At the scalar-relativistic MP2 level, a pair of neutral Li and Tl atoms in vacuum (lowest electronic state found, head-on collision, vs. center-of-mass energy) (remark: not checked against measurements) shows an apsis of the collision at 300 eV of 0.561 Å and an apsis of the collision at 1000 eV of 0.3645 Å.
According to scalar-relativistic CCSD(T), a pair of neutral Al and Ta atoms in vacuum (lowest electronic state found, head-on collision, vs. center-of-mass energy) (remark: not checked against measurements; lacks spin-orbit coupling, which matters here; less sure, as one determinant describes the pair poorly) has an apsis of the collision at 1 eV of 1.953 Å and an apsis of the collision at 3 eV of 1.811 Å.
At the scalar-relativistic LDA level, a pair of neutral Ar and Se atoms in vacuum (lowest electronic state found, head-on collision, vs. center-of-mass energy) (remark: not checked against measurements) shows an apsis of the collision at 1 eV of 2.051 Å, an apsis of the collision at 3 eV of 1.805 Å, an apsis of the collision at 10 eV of 1.547 Å, an apsis of the collision at 30 eV of 1.304 Å, an apsis of the collision at 100 eV of 1.027 Å and an apsis of the collision at 300 eV of 0.762 Å.
At the scalar-relativistic ωB97M-V level, a pair of neutral F and Se atoms in vacuum (lowest electronic state found, head-on collision, vs. center-of-mass energy) (remark: not checked against measurements) shows an apsis of the collision at 1 eV of 1.356 Å, an apsis of the collision at 3 eV of 1.305 Å, an apsis of the collision at 10 eV of 1.194 Å, an apsis of the collision at 30 eV of 1.042 Å, an apsis of the collision at 100 eV of 0.841 Å and an apsis of the collision at 300 eV of 0.636 Å.
According to scalar-relativistic PBE0, an isolated pair of neutral Ni and As atoms (lowest electronic state found, head-on collision, by centre-of-mass energy) (remark: not checked against measurements) has an apsis of the collision at 1000 eV of 0.562 Å and an apsis of the collision at 3000 eV of 0.3923 Å.
According to scalar-relativistic r2SCAN, a pair of neutral C and In atoms in vacuum (lowest electronic state found, head-on collision, vs. center-of-mass energy) (remark: not checked against measurements) has an apsis of the collision at 1 eV of 1.602 Å, an apsis of the collision at 3 eV of 1.507 Å, an apsis of the collision at 10 eV of 1.327 Å, an apsis of the collision at 30 eV of 1.104 Å, an apsis of the collision at 100 eV of 0.841 Å and an apsis of the collision at 300 eV of 0.630 Å.
According to scalar-relativistic ωB97M-V, an isolated pair of neutral Ne and Cu atoms (lowest electronic state found, head-on collision, by centre-of-mass energy) (remark: not checked against measurements) has an apsis of the collision at 1000 eV of 0.4126 Å and an apsis of the collision at 3000 eV of 0.270 Å.
According to scalar-relativistic Hartree-Fock, a pair of neutral B and Al atoms in vacuum (lowest electronic state found, head-on collision, vs. center-of-mass energy) (remark: not checked against measurements) has an apsis of the collision at 1000 eV of 0.2595 Å and an apsis of the collision at 3000 eV of 0.1389 Å.
At the scalar-relativistic PBE0 level, a pair of neutral O and Os atoms in vacuum (lowest electronic state found, head-on collision, vs. center-of-mass energy) (remark: not checked against measurements) shows an apsis of the collision at 300 eV of 0.679 Å, an apsis of the collision at 1000 eV of 0.4826 Å and an apsis of the collision at 3000 eV of 0.3279 Å.
According to scalar-relativistic Hartree-Fock, a pair of neutral Si and Cs atoms in vacuum (lowest electronic state found, head-on collision, vs. center-of-mass energy) (remark: not checked against measurements) has an apsis of the collision at 1 eV of 2.477 Å, an apsis of the collision at 3 eV of 2.203 Å, an apsis of the collision at 10 eV of 1.805 Å, an apsis of the collision at 30 eV of 1.481 Å, an apsis of the collision at 100 eV of 1.130 Å and an apsis of the collision at 300 eV of 0.823 Å.
At the scalar-relativistic PBE0 level, a pair of neutral He and S atoms in vacuum (lowest electronic state found, head-on collision, vs. center-of-mass energy) (remark: not checked against measurements) shows an apsis of the collision at 1000 eV of 0.1762 Å and an apsis of the collision at 3000 eV of 0.0893 Å.
At the scalar-relativistic ωB97M-V level, an isolated pair of neutral La and Au atoms (lowest electronic state found, head-on collision, by centre-of-mass energy) (remark: not checked against measurements) shows an apsis of the collision at 1 eV of 2.047 Å, an apsis of the collision at 3 eV of 1.949 Å, an apsis of the collision at 10 eV of 1.758 Å, an apsis of the collision at 30 eV of 1.531 Å, an apsis of the collision at 100 eV of 1.266 Å and an apsis of the collision at 300 eV of 1.029 Å.
According to scalar-relativistic LDA, a pair of neutral Ba and Re atoms in vacuum (lowest electronic state found, head-on collision, vs. center-of-mass energy) (remark: not checked against measurements; lacks spin-orbit coupling, which matters here) has an apsis of the collision at 1 eV of 1.935 Å, an apsis of the collision at 3 eV of 1.857 Å, an apsis of the collision at 10 eV of 1.701 Å, an apsis of the collision at 30 eV of 1.507 Å and an apsis of the collision at 100 eV of 1.252 Å.
At the scalar-relativistic ωB97M-V level, a pair of neutral Rb and Ba atoms in vacuum (lowest electronic state found, head-on collision, vs. center-of-mass energy) (remark: not checked against measurements) shows an apsis of the collision at 1 eV of 3.081 Å, an apsis of the collision at 3 eV of 2.494 Å, an apsis of the collision at 10 eV of 2.044 Å, an apsis of the collision at 30 eV of 1.668 Å, an apsis of the collision at 100 eV of 1.290 Å and an apsis of the collision at 300 eV of 0.973 Å.
At the scalar-relativistic r2SCAN level, a pair of neutral H and Sr atoms in vacuum (lowest electronic state found, head-on collision, vs. center-of-mass energy) (remark: not checked against measurements) shows an apsis of the collision at 1000 eV of 0.1773 Å and an apsis of the collision at 3000 eV of 0.0933 Å.
According to scalar-relativistic CCSD(T), an isolated pair of neutral Ne and Hf atoms (lowest electronic state found, head-on collision, by centre-of-mass energy) (remark: not checked against measurements; lacks spin-orbit coupling, which matters here) has an apsis of the collision at 1 eV of 2.099 Å, an apsis of the collision at 3 eV of 1.772 Å, an apsis of the collision at 10 eV of 1.468 Å and an apsis of the collision at 30 eV of 1.214 Å.